First-principles data

1. B_Si at the a-Ti₀.₆₂(Si,Ge)0.38/Si₀.₅Ge₀.₅ contact (sample 1, plane 3, site 1, neighbours: 2 Ge, 2 Si): r2SCAN meta-GGA dopant-induced volume change ΔV -12.0 Å³, residual ΔE after dopant removal 0.00085 eV, absolute residual ΔV after dopant removal 0.30 Å³
2. silicon contacted by amorphous Ti₀.₅₀Si₀.₅₀ (sample 14) with As in place of Si at site 1 of plane 2 (4 neighboring Si atoms): r2SCAN meta-GGA dopant-induced volume change ΔV 2.49 Å³, residual ΔE after dopant removal 0.00060 eV, absolute residual ΔV after dopant removal 0.013 Å³
3. Sb for Si in the film (site 1, with 2 Ti and 3 Si as neighbours) at a contact of amorphous Ti0.33Si0.67 on Si, sample 2: r2SCAN meta-GGA dopant-induced volume change ΔV 14.4 Å³, residual ΔE after dopant removal 0.0010 eV, absolute residual ΔV after dopant removal 0.00027 Å³
4. atom of selenium inserted among 1 Ti and 6 Si neighbours in a void of the amorphous Ti₀.₅₀Si₀.₅₀ contact film on Si (sample no. 22, site no. 3): r2SCAN meta-GGA dopant-induced volume change ΔV 14.0 Å³, residual ΔE after dopant removal 0.0018 eV, absolute residual ΔV after dopant removal 0.20 Å³
5. sample 2 of the Ge/amorphous Ti₀.₅₀Ge₀.₅₀ junction with Ge replaced by S at site 7 of the film (neighbour shell of 4 Ti and 1 Ge): r2SCAN meta-GGA dopant-induced volume change ΔV -1.46 Å³, residual ΔE after dopant removal 0.00031 eV, absolute residual ΔV after dopant removal 0.037 Å³
6. silicon contacted by amorphous Ti₀.₅₀Si₀.₅₀ (sample 3) with B in place of Si at site 1 of plane 5 (4 neighboring Si atoms): r2SCAN meta-GGA dopant-induced volume change ΔV -11.2 Å³, residual ΔE after dopant removal 0.0014 eV, absolute residual ΔV after dopant removal 0.22 Å³
7. C_Ge at film site 17 of the a-Ti₀.₅₀(Si,Ge)0.50/Si₀.₅Ge₀.₅ contact (wide sample 3, neighbors: 5 Ti, 1 Ge, 3 Si): r2SCAN meta-GGA dopant-induced volume change ΔV -12.7 Å³, residual ΔE after dopant removal -0.00029 eV, absolute residual ΔV after dopant removal 0.19 Å³
8. silicon contacted by amorphous Ni₀.₅₀Si₀.₅₀ (sample 4) with Se in place of Si at site 2 of plane 2 (4 neighboring Si atoms): r2SCAN meta-GGA dopant-induced volume change ΔV 6.43 Å³, residual ΔE after dopant removal -0.00015 eV, absolute residual ΔV after dopant removal 0.15 Å³